[GGA-PBEsol] perovskite-phase SrTiO3 with Hf occupying 4 of the Ti sites in 8 formula units, single quasirandom atomic arrangement, relaxed to σ_ij = 0 (remark: not checked against measurements): energy relative to 0.5 perovskite SrTiO3 + 0.5 perovskite SrHfO3 = 79.1 meV per formula unit